Computed values

When the boron atom adsorbed on the (110) surface of tantalum (lowest-energy site at a coverage of 1.6 B/nm²) is calculated with r2SCAN+rVV10 on rescaled rev-vdW-DF2 geometries (remark: the same calculation in rev-vdW-DF2 missed its lab check on pure metals), the Ead of B with μ_B = E(BH3) − (3/2) E(H2) (gas-phase molecules, negative if exothermic) is -1.23 eV.
When an O atom (bonded to 1 In, 1 Ga and 1 Zn; 3.21 Å from the defect) at interstitial H (charge -1; as H on metal; nearest metals In at 1.9 Å, In at 2.0 Å, Ga at 3.2 Å, Ga at 3.3 Å and Ga at 3.4 Å) in amorphous InGaZnO4 (a-InGaZnO4) is calculated with DFT-r2SCAN (remark: not checked against measurements; a learned potential made the glass; usually not the lowest form at this charge; includes a lasting rearrangement of the glass; without the cell's charged background, about 0.2 eV higher per unit of positive charge; with the core hole its sign may differ), the O 1s BE shift (initial state only) vs. mean O BE of the defect-free film is -0.52 eV and the initial-state oxygen 1s core-electron binding energy minus that of the same atom without the defect is -0.04 eV.
When wurtzite-type Al0.75Sc0.25N doped with zinc on 2.08% of the cation sites and oxygen on 2.08% of the anion sites (σ = 0, monodomain, single SQS configuration, Al35Sc12ZnN47O) is calculated with DFT-PBEsol (remark: not checked against measurements), the elastic tensor component C11 is 307 GPa, the elastic tensor component C12 is 143 GPa, the elastic tensor component C13 is 127 GPa, the elastic tensor component C33 is 225 GPa and the elastic tensor component C44 is 95 GPa.
We ran PBEsol on HSE06 geometries on Ag on Zn's site in wurtzite ZnO (P63mc) (charge +1, spin 1, about Cs symmetry, nucleus: Zn with 4 O at 1.95 to 1.99 Å, 3.17 Å from the atom with the most spin, mean of 2 alike) and found that its ⁶⁷Zn quadrupolar coupling constant CQ is 7.24 MHz and its spin-up minus spin-down electron count in the atom's Voronoi cell is 0.014 electrons.
We ran scalar-relativistic r2SCAN on the Zn–Hf pair (neutral atoms, isolated) (most stable electronic state found) and found that its E_HOMO at R = 0.8 Å is -4.60 eV, its E_HOMO at R = 0.9 Å is -4.06 eV, its E_HOMO at R = 1 Å is -3.70 eV, its E_HOMO at R = 1.1 Å is -3.43 eV, its E_HOMO at R = 1.2 Å is -4.23 eV and its E_HOMO at R = 1.3 Å is -4.26 eV.
We ran r2SCAN+rVV10//rev-vdW-DF2 on cyclo[CCHCHCHCHCH] adsorbed on Si-terminated C54-TiSi2(111) precovered with 18.4 Si per nm² (supercell area of 1.36 nm²) (remark: the same calculation in rev-vdW-DF2 missed its lab check on clean surfaces; the surface itself rearranges; the layer rearranges into a lower form than its reference; an adsorbed state may be short-lived; the layer is metastable) and found that its formation energy with CH4(g) and H2(g) as reference states is 6.19 eV and its ΔE_ads relative to the clean surface (positive = weaker adsorption) is -0.84 eV.
When the etch step *WCl5 + *Cl → WCl6(g) (the W is an adatom, and takes Cl from the terrace) on W(110) with 5.3×10¹⁴ Cl/cm² on its terrace (1.13 nm² supercell) is calculated with r2SCAN+rVV10, the QTAIM charge of the reacting Cl atom in the transition state is -0.59 e.
When the Mg_Ga-O_N complex in wurtzite GaN (P6_3mc) (charge state 0) is calculated with DFT-r2SCAN (remark: such values missed their lab check, which had only other elements), the Ga 2p core-electron binding energy shift ΔCEBE referenced to defect-free bulk (initial-state model, mean of 3 atoms at a distance of 2.5 Å from the defect centre) is 0.44 eV, the Ga 2p core-electron binding energy shift ΔCEBE referenced to defect-free bulk (initial-state model, mean of 2 atoms at a distance of 3.3 Å from the defect centre) is -0.15 eV and the Ga 2p core-electron binding energy shift ΔCEBE referenced to defect-free bulk (initial-state model, mean of 2 atoms at a distance of 4.1 Å from the defect centre) is -0.20 eV.
We ran r2SCAN+rVV10 on the removal of one surface atom as Mo(g) on Mo(110) + 4.8 Br/nm² (adsorbed on the bare surface) (0.84 nm² supercell) (remark: not checked against measurements; an upper bound) and found that its E_rem, lowest value among the sites found, any ligands sourced from the surface is 7.12 eV.
When the initial uptake of tetrakis(dimethylamido)hafnium after the inhibitor butanal (100 Pa; a layer with a one-molecule gap in each cell wherever it stays) on clean tungsten (110) versus OH-terminated amorphous HfO2 (6.7 OH/nm²) (10 Pa precursor partial pressure) is calculated with transition-state theory on rev-vdW-DF2//r2SCAN+rVV10 (no better than guessing on published processes) (remark: this method missed its lab check on sticking probabilities; first steps on ideal surfaces, not a film's selectivity; one patch of a glass that a learned potential made; this approach missed its lab check on selectivity; uptake on HfO2 is rough; uptake on W(110) may be too high), the log10 of the uptake selectivity for W(110) over HfO2 (ratio of rates) at 150 °C is -7.2, the log10 of the uptake selectivity for W(110) over HfO2 (ratio of rates) at 250 °C is -7.9 and the log10 of the uptake selectivity for W(110) over HfO2 (ratio of rates) at 350 °C is -8.1.
When the reaction Ti(cyclo[CCHCHCHCHCH])(C6H6)* → Ti(C6H6)* + cyclo[CCHCHCHCHCH]* on Al-terminated γ-TiAl(110) is calculated with harmonic transition-state theory on r2SCAN+rVV10//rev-vdW-DF2 (remark: the same calculation in rev-vdW-DF2 missed its lab check on barriers; the program warned about an electronic state; the slab's lower magnetic state isn't used), the log10 of the forward rate constant in s⁻¹ at 200 °C is 10.4, the log10 of the forward rate constant in s⁻¹ at 300 °C is 10.8 and the log10 of the forward rate constant in s⁻¹ at 400 °C is 11.1.
We ran r2SCAN+rVV10 on rescaled r2SCAN geometries on B hopping between interstitial positions in Ni3Si (Pm-3m) (remark: not checked against measurements) and found that its migration barrier for 3D diffusion without ZPE correction is 1.52 eV and its migration energy Em for three-dimensional diffusion including r2SCAN ZPE is 1.47 eV.